Calculated properties

[r2SCAN] SrHI in P4/nmm, no. 129: calculated bandgap = 3.9 eV
[r2SCAN, of the electrons alone, at long wavelengths] zircon-type HfSiO₄: index of refraction (n) = 1.925, birefringence magnitude = 0.053
[r2SCAN+rVV10] NaKAs₂H₄ in C2/c, no. 15: E_f = -0.2 eV per atom
[G0W0 from r2SCAN (with r2SCAN's spin-orbit coupling added)] Al₂MgTe₄ in Fd3̄m, no. 227: minimum vertical band gap from one-shot GW with spin-orbit coupling = 1.50 eV, calculated minimum direct gap minus fundamental gap from G0W0 with spin-orbit coupling = 0.03 eV
[G0W0 with spin-orbit coupling] Sr₃OI₃Br in P1̄, no. 2: calculated bandgap = 5.4 eV
[r2SCAN] SrPbC₂O₆ in Pm, no. 6: density = 5.05 g/cm3, energy relative to competing phases = 21 meV per atom, atomisation energy per atom = 5.65 eV per atom
[PBEsol] Cd₃PdCa₄ in Im3̄m, no. 229: net spin moment = 0.0 μB/atom
[r2SCAN] LuBF₆ in Pbca, no. 61: electronic dielectric constant = 2.00, lowest optical phonon frequency at Γ = 34 cm-1, ω_max(Γ) with LO–TO splitting = 1174 cm-1
[r2SCAN] U₂CoS₅ in C2/c, no. 15: maximum on-site magnetic moment = 1.87 μ_B, saturation magnetization = 0.37 T, absolute value of the spin polarization at EF = 100 %, energy of the lowest non-ferromagnetic order relative to the ferromagnetic state = 9 meV per magnetic atom
[r2SCAN+rVV10] PbPd₂Lu₂ in P4/mbm, no. 127: largest principal plasma frequency = 5.95 eV, plasma frequency anisotropy (ωp,max − ωp,min) = 2.00 eV
[phonons alone in r2SCAN, at 300 K] CrB-type YGe in Cmcm: electron mean free path λ (300 K) = 7.5 nm
[HSE06] CdPb₂F₆ in P3̄m1, no. 164: calculated bandgap = 5.0 eV